First-principles data

DFT-PBEsol run on Li2AgGe [Fm-3m], (110) surface, 8.7 Å film finished: surface energy = 0.61 J/m^2
DFT-PBEsol run on Ta2HfV2C5(010) [Imm2], 4.4 Å film finished: work function φ = 3.62 eV
DFT (LDA) run on α-cristobalite GeO2(001), 9.0 Å film finished: EA = 6.11 eV
DFT-PBE run on Ag3O4 [P21/c], (010) surface, 4.6 Å film finished: calculated energy gap = 0.00 eV